DFT results

Task: estimate the PBE result for a sheet of Sb2S3.
Answer: conduction band minimum below the vacuum level 5.20 eV

Q: What does PBE0@PBE give for a nanosheet of Bi₃AsSe₆ (uniaxial strain εxx = +1.2%, x ∥ shortest lattice vector) (remark: doubtful)?
A: The conduction band minimum below the vacuum level is 4.80 eV.

Task: estimate the PBE+SOC result for a sheet of MoS2 (+2% uniaxial strain along a shortest lattice vector, other dimensions held).
Answer: conduction band minimum below the vacuum level 4.47 eV

Task: estimate the PBEsol+D3(BJ) result for a nanosheet of ordered BiSbS₀.₅Te₂.₅ (remark: doubtful).
Answer: conduction band minimum below the vacuum level 4.43 eV

Task: estimate the PBEsol result for a nanosheet of BN (boron nitride).
Answer: conduction band minimum below the vacuum level 1.24 eV

Task: estimate the PBE result for a sheet of W2S3Se (remark: doubtful).
Answer: conduction band minimum below the vacuum level 3.60 eV

Q: What does PBE give for a sheet of ScSbSeTe2 (+1% uniaxial strain along a shortest lattice vector, other dimensions held) (remark: doubtful)?
A: The conduction band minimum below the vacuum level is 5.02 eV.

Q: What does LDA give for a nanosheet of BiSbSe₃?
A: The conduction band minimum below the vacuum level is 5.40 eV.

Task: estimate the HSE06@PBE result for a nanosheet of Bi₂Se₂Te (remark: doubtful).
Answer: conduction band minimum below the vacuum level 4.89 eV

Task: estimate the PBE+SOC result for a nanosheet of Zr₃S₅Te.
Answer: conduction band minimum below the vacuum level 5.02 eV

Task: estimate the PBEsol result for a nanosheet of CaCdCl₄ (cell parameters taken from CaZnCl₄).
Answer: conduction band minimum below the vacuum level 3.71 eV

Q: What does PBE give for a nanosheet of CaSnO₂ (+0.8% equibiaxial in-plane strain)?
A: The conduction band minimum below the vacuum level is 2.00 eV.

Q: What does HSE06 give for a nanosheet of CdNi₂Br₆?
A: The conduction band minimum below the vacuum level is 3.89 eV.

Q: What does PBE give for a sheet of W3S4Se2 (-3% uniaxial strain along a shortest lattice vector) (remark: doubtful)?
A: The conduction band minimum below the vacuum level is 3.29 eV.

Task: estimate the LDA result for a nanosheet of HfSe₂ (hafnium diselenide) (-0.8% equibiaxial in-plane strain).
Answer: conduction band minimum below the vacuum level 5.27 eV

Q: What does PBE give for a nanosheet of ordered Zr₀.₅Ti₀.₅SSe (+1% in-plane uniaxial strain perpendicular to the shortest lattice vector)?
A: The conduction band minimum below the vacuum level is 5.52 eV.